We ran r2SCAN on the (100) facet of In₃B₂PAs₄ [Imm2] (7.6 Å film) and found that its work function is 4.51 eV.
When the (100) surface of Zr4RhGa [I422] (13.3 Å film) is calculated with LDA, the work function is 3.13 eV.
We ran HISS+SOC on the (110) surface of PtPdCu2 [Fm-3m] (6.3 Å film) and found that its work function is 5.33 eV.
We ran r2SCAN on the (100) facet of RbK₂PtO₄ [I4̄m2] (12.7 Å film) and found that its work function is 4.54 eV.
When the (001) facet of PtCu [I4₁/amd] (20.9 Å film) is calculated with HSE06, the work function is 5.43 eV.
When the (100) facet of U₂Pd₂Sn [P4/mbm] (3.7 Å film) is calculated with PBEsol, the work function is 3.72 eV.
We ran PBEsol on the (110) facet of Fe₂Co₅Ni₂Si [P4/mmm] (6.9 Å film) and found that its work function is 4.78 eV.
When the (110) facet of Ti₄Ag₃ [I4/mmm] (6.1 Å film) is calculated with r²SCAN+rVV10, the work function is 4.02 eV.
We ran r2SCAN on the (001) surface of Y2Hf2N3 [C2/m] (16.4 Å film) and found that its work function is 3.74 eV.
We ran LDA on a 2D sheet of Zr₂SeTe₃ [P3̄m1] (2 layers) and found that its work function is 5.24 eV.
When the (001) facet of Cr₂ZrS₄ [C2/m] (10.8 Å film) is calculated with BEEF-vdW, the work function is 4.69 eV.
When a thin (101)-oriented layer of Mg₃RhAg₂ (about 9 Å thick (on the ordered crystal's own axes), with Au for the outermost Ag) is calculated with HSE06, the work function is 3.97 eV.
When the (100) facet of CaNi₂Ga₂ [I4/mmm] (8.1 Å film) is calculated with r2SCAN, the work function is 3.93 eV.
We ran v2-sregTM on a thin (100)-oriented layer of Au₃SbBi₂ (about 14 Å thick ({11-20} on the underlying hexagonal axes)) and found that its work function is 4.23 eV.
When the (110) facet of Hf₂MoRu [P4/mmm] (4.6 Å film) is calculated with r²SCAN+SOC, the work function is 3.93 eV.
When the (112̄0) facet of Cu₂Al₃ [P3̄m1] (8.2 Å film) is calculated with HSE06, the work function is 4.50 eV.